- europium zirconium carbide (EuZrC4) in C2/m: r2SCAN total DOS at the Fermi energy 0.319 states/eV per atom, spin polarization near the Fermi level 35.57 %, highest spin moment of any atom 6.450 μB
- tungsten zirconium sulfide (WZrS4) in P-6m2: GFN1-xTB (tight binding) (remark: doubtful: it relaxed to a cell whose proportions differ from the given one's by over 8%) bulk elastic modulus 58 GPa
- ordered PbS0.5Se0.5 in Pmm2, [010] axis strained uniaxially by +1%: PET-OMAD-S (machine-learned potential) (remark: doubtful) elastic strain energy 1.035 meV/atom, uniaxial stress (tension positive) 1.184 GPa
- bismuth telluride (Bi2Te3), two-dimensional crystal: rSCAN ionization potential 5.7 eV
- ordered Cd0.25Hg0.25Zn0.5Te in Cm, [010] axis strained uniaxially by +1%: Stillinger-Weber (force field) V/N 31 Å3/atom
- ordered Mg0.5Cd0.25Zn0.25S in Pm, +2.25% biaxial strain parallel to (010): PET-OMAD-S (machine-learned potential) V/N 23 Å3/atom
- cobalt nickel silicide (Co3NiSi8) in R-3m, -2% biaxial strain parallel to (0001): MACE-MPA-0 (machine-learned potential) V/N 13 Å3/atom
- TiVO4 in I-4m2, started as Imm2: HSE06 net spin moment 0.2 μB/atom
- tausonite (TiSrO3), [110] axis strained uniaxially by +2%: PBEsol directionally averaged hole effective mass (harmonic mean) 1.136 mₑ, elastic strain energy 4.163 meV/atom, uniaxial stress (tension positive) 5.577 GPa
- cristobalite-type BPO4 in I-4: RPBE calculated band-gap energy 7.5 eV
- niobium tungsten ruthenium oxide (NbWRu2O8) in P2/m, +1.6% biaxial strain parallel to (100): PBE longest Nb–X distance (X = first-shell neighbor) 2.014 Å, ε⊥ (normal to the (100) plane) -2.431 %
- ordered GeS0.25Se0.5Te0.25 in Pm, uniaxial [100] strain of +2%, laterally clamped: PBE0@PBE calculated smallest valence-to-conduction band gap at the same k-point 1.872 eV
- silver copper nitride (AgCuN) in P-6m2: SevenNet-l3i5 (machine-learned potential) V/N 15 Å3/atom
- HfMg2GeO6 in R3: HSE06 calculated band-gap energy 5.5 eV
- calcium tin zirconium oxide (Ca2SnZrO6) in Fm-3m: MACE-MPA-0 (machine-learned potential) (remark: without LO-TO splitting) highest optical phonon frequency at Γ 824 cm-1
- ordered PbSe0.5Te0.5 in P3m1: PBE V/N 41 Å3/atom
- tin platinum sulfide (SnPtS4) in P2/m: PBE+D3(BJ) (remark: doubtful) total (electronic + ionic) dielectric constant 17
- ordered Al2.5In0.5N2As in Cm: PET-OMat-S (machine-learned potential) G_VRH 44.28 GPa, polycrystalline Young's modulus (Hill) 117.4 GPa, νH 0.326, HV (empirical estimate) 6.686 GPa, polycrystalline longitudinal sound velocity 6.379 km/s, S-wave velocity of the polycrystalline material 3.243 km/s
- ordered SrHf0.5Zr0.5N2 in C2/m, uniaxial [100] strain of +4.5%, laterally clamped: HSE06@PBE calculated smallest valence-to-conduction band gap at the same k-point 1.552 eV
- ordered CdS0.5Se0.25Te0.25 in Cmmm: PET-OMAD-S (machine-learned potential) bulk elastic modulus 67 GPa
- silver mercury bismuth sulfide (AgHgBiS3) in Cc: LDA ΔHf -0.3 eV per atom
- B2NSb in P-6m2: rev-vdW-DF2 ΔHf 1.5 eV per atom
- Cr2InSbO6 in R3: r2SCAN highest spin moment of any atom 2.910 μB
- Sr2BaP2O8 in R-3m, +4.5% biaxial strain parallel to (0001): PBE V/N 15 Å3/atom